Computed values

| crystal | symmetry | expt. | theory | remark | formation energy from the elements [eV per atom] |
|---|---|---|---|---|---|
| Ta3Mo5 | Im-3m | - | PBEsol | - | -0.16 |
| NaKSe | R-3m, #166 | - | LDA | - | -0.68 |
| In2B4P3Sb3 | P3m1, #156 | - | r²SCAN | - | 0.13 |
| Ni2In-type SrF2 | P6_3/mmc, #194 | SrF2 (Fm-3m): formation enthalpy = -289 kcal/mol (298 K) | PBEsol | - | -3.81 |
| V2Rh | Fd-3m, #227 | - | LDA | - | -0.21 |
| HfZrCSe | P6_3mc, #186 | - | PET-MAD-S 1.6 (machine-learned potential) | - | -1.38 |
| Al5P2AsBi2 | I-4m2, #119 | - | HSE06 | - | -0.35 |
| NbZr2TiN4 | Pmm2, #25 | - | r²SCAN | - | -1.71 |
| Mg3Pd4Zn2 | P-3m1, #164 | - | PBEsol | - | -0.58 |
| SrHg2Al2 | I4/mmm | - | PBEsol+D3(BJ) | doubtful: it includes the strain energy of another functional's geometry | -0.37 |
| B19 MoRh | - | - | LAK | - | -0.13 |
| HfCuAl2 | P4/mmm, #123 | - | HSE06 | - | -0.38 |
| BaSrPb4Te6 | C2/m, #12 | - | HSE06 | - | -0.96 |
| AgAu2Cu5 | Cmmm, #65 | - | SCAN | doubtful: it includes the strain energy of another functional's geometry | -0.05 |
| Si4Ge3Sn | R3m, #160 | - | rev-vdW-DF2 | - | 0.09 |
| CsLaO2 | R3m, #160 | - | LDA | - | -2.88 |